HSE06 gives C substituting for N (next to 4 Sc and 2 Y) in Y2Sc3InN6 [P2/m] (1 in 12) (remark: doubtful: it includes the strain energy of another functional's geometry) a substitution energy of 4.28 eV. r²SCAN predicts that RuCo$_{2}$Ni$_{3}$Al$_{6}$(100) [P2/m, #10] (d$_{slab}$ = 6.0 Å) (remark: doubtful: the cell isn't fully relaxed) has a work function of 4.80 eV. vdW-DF3-opt1 gives Mg2Ir5AlB2 [P4/mbm] a density of states within about 0.4 eV of the Fermi level of 0.295 states/eV per atom. LAK predicts that γ-CsPbI3 [Pnma] has a calculated smallest direct gap of 3.024 eV.